Calculations on F on O's site in amorphous In-Ga-Zn oxide (In:Ga:Zn = 2:1:1) (mean over sites) with HSE06 (remark: a learned potential made the glass; not checked against measurements) yield a Fermi level, counted upwards from the conduction band minimum, at which the ion takes two electrons and parts into a neutral O vacancy and a distant ion (charge +1) of 0.68 eV.
Calculations on the O-site F dopant in low-density a-InGaZnO4 (5.53 g/cc) (at an O site originally bonded to Zn at 1.96 Å, In at 2.05 Å, In at 2.07 Å) with r2SCAN (remark: a learned potential made the glass; not checked against measurements; one site in one model) yield a Fermi level, counted upwards from the conduction band minimum, at which the ion takes two electrons and parts into a neutral O vacancy and a distant ion (charge +1) of 0.57 eV.
With HISS, we obtain for a single Cl-for-O substitution in an amorphous oxide with cation composition In:Ga:Zn = 5:1:6 (at an O site originally bonded to Zn at 1.91 Å, Zn at 1.93 Å, Zn at 1.94 Å, Zn at 1.98 Å) (remark: a learned potential made the glass; not checked against measurements; one site in one model) a Fermi level, counted upwards from the conduction band minimum, at which the ion takes two electrons and parts into a neutral O vacancy and a distant ion (charge +1) of 0.17 eV.